Simulation summary

[band alignment (HSE06, as a correction to r2SCAN+rVV10)] GaVI2Br in Cmcm, (010) surface (remark: about 0.6 eV less on a face of like energy; the crystal distorts in a learned potential): barrier for holes from silicon by HSE06 at the most stable face = 0.68 eV